{"compound": "Pm-3n W(100) on I-42m Zr3GeO8(001)", "method": "r²SCAN+rVV10", "remark": "this method failed a lab check: work of separation", "work of separation W_sep [J m-2]": 2.88}
{"compound": "P6_3mc CdSe(10-10) with a P2/c MgWO4(11-1) overlayer", "method": "r²SCAN+rVV10", "work of separation W_sep [J m-2]": 0.448, "shortest interatomic distance across the interface [Å]": 2.43, "interface dipole (ID) [eV]": -0.0385}
{"compound": "P6_3/mmc Hf(0001) with a P-42_1c Pd4Se(100) overlayer", "method": "r²SCAN+rVV10", "work of separation W_sep [J m-2]": 5.11, "shortest interatomic distance across the interface [Å]": 2.57, "work function of Pd4Se minus that of Hf [eV]": 0.176}
{"compound": "I4_1/a SrWO4(001) with a P6_3/mmc Zn(0001) overlayer", "method": "r²SCAN+rVV10", "remark": "this method failed a lab check: work of separation", "work of separation W_sep [J m-2]": 0.393}